Ru(0001), with a quarter layer of O in hcp hollows (2×2), C atom (bonded to 3 H and C) of intact adsorbed MeCHO, coverage 0.99 per nm²
functional: r²SCAN ΔSCF on r²SCAN+rVV10 geometries
remark: not checked against measurements
initial-state part of the C 1s shift (relative to C bonded to 3 H and C in gaseous MeCHO, after adding the adsorbate-free surface's work function): 1.45 eV

clean (100)-oriented TiN surface, C atom (bonded to 3 H and N; one of 2 alike) of intact adsorbed HNMe2, areal coverage of 0.86 per square nanometer
functional: r²SCAN ΔSCF on r²SCAN+rVV10 geometries
remark: not checked against measurements
initial-state part of the C 1s shift (relative to C bonded to 3 H and N in gaseous HNMe2, after adding the adsorbate-free surface's work function): 0.85 eV

clean Si(100)-p(2×2) surface with asymmetric dimers, C atom (bonded to 3 H and O) of intact adsorbed SiMe3(OMe), areal coverage of 0.85 per square nanometer
functional: r²SCAN ΔSCF on r²SCAN+rVV10 geometries
remark: not checked against measurements; at best metastable, as a reacted form is lower
initial-state part of the C 1s shift (relative to C bonded to 3 H and O in gaseous SiMe3(OMe)): 2.04 eV

clean (110) surface of molybdenum, C atom (in CH3Al; bonded to 3 H and Al) of reacted AlHMe2 (split into CH3Al (on Mo), H (on Mo) and CH3 (on Mo)), areal coverage of 0.89 per square nanometer
functional: r²SCAN ΔSCF on r²SCAN+rVV10 geometries
remark: not checked against measurements; other products may be lower
initial-state part of the C 1s shift (relative to C bonded to 3 H and Al in gaseous AlHMe2, after adding the adsorbate-free surface's work function): 0.43 eV